DFT results

According to vdW-DF2, a (010) slab of Al₅Co₆Nb (space group Cmmm) (6.1 Å slab) (remark: doubtful) has a maximum local spin moment of 0.212 Bohr magnetons. At the PET-MAD-S 1.6 (machine-learned potential) level, CuAg₆ (space group R3̄m) shows an elastic stiffness c44 of 28.69 GPa, a ν (Hill average) of 0.339, a speed of sound (longitudinal, polycrystalline) of 3.683 km/s, a polycrystalline shear wave velocity of 1.817 km/s and a Debye temperature ΘD from the average sound velocity of 238.0 K. At the rev-vdW-DF2 level, the (11-20) surface of Bi2SbTe (space group R-3m) (11.5 Å film) (remark: doubtful: it includes the strain energy of another functional's geometry) shows a surface energy of 0.40 J m-2. At the BEEF-vdW level, W4Ir5Zn (space group P4/mmm) shows a density of states within about 0.2 eV of the Fermi energy of 0.433 states/eV per atom. According to r2SCAN+rVV10, Zr substituting for Ca in CaMgNi2In4 (space group Amm2) (1 in 4) has a density of states within about 0.4 eV of the Fermi energy of 0.421 states/eV per atom. At the HSE12s level, a (101̄0) slab of Pb₃Se₂Te (space group P3̄m1) (11.4 Å slab) shows a calculated electronic band gap of 1.27 eV. According to r2SCAN, a (010) slab of RuTi₂ (space group Cmcm) (13.2 Å slab) has a density of states within about 0.2 eV of the Fermi energy of 1.037 states/eV per atom. According to PBEsol, Re substituting for Y in YSi2 (space group P6/mmm) (12.5% Re) has a density of states within about 0.4 eV of the Fermi energy of 0.402 states/eV per atom. According to r2SCAN, a neutral C interstitial in Hf2IrAl8 (space group P4/mmm) (33-atom cell) has a density of states within about 0.4 eV of the Fermi energy of 0.344 states/eV per atom. According to MACE-MPA-0 (machine-learned potential), ordered CSi₀.₅Ge₂.₅ (space group Pm) (remark: doubtful: it relaxed to a cell whose proportions differ from the given one's by over 8%) has a cell volume per atom of 16.5 Å^3/atom. At the PBEsol level, the (100) surface of HfNb2B4 (space group Immm) (7.9 Å film) shows a density of states within about 0.2 eV of the Fermi energy of 0.304 states/eV per atom. At the r2SCAN+SOC level, Si substituting for P (Si_{P}) (site 3 of 3) in ordered Ga₀.₆Al₀.₄P (space group C2) (1/15 substitution) shows an energy of substitution of 2.43 eV. At the vdW-DF3-opt1 level, neutral In on the Au site (In_{Au}) (next to 6 Au, 1 In, 3 Mg and 4 Sc) in InAu₄Sc₂Mg (space group R3̄m) (vs. pure elements, 32 atoms/cell) (remark: doubtful: it includes the strain energy of another functional's geometry) shows a defect formation enthalpy ΔHf of 0.78 eV. According to r2SCAN, a neutral Mg vacancy defect (Vac_{Mg}) in Au₅Pd₅Mg₂ (space group C2/m) (supercell of 36 atoms) has a density of states within about 0.4 eV of the Fermi energy of 0.391 states/eV per atom. At the MS-PBEl level, NiSc₂La (space group P4/mmm) shows a density of states within about 0.4 eV of the Fermi energy of 1.087 states/eV per atom. According to r2SCAN, Mo substituting for Nb (15-fold site) in Nb4Cu3 (space group Cmmm) (1 in 16) has a density of states within about 0.4 eV of the Fermi energy of 0.845 states/eV per atom.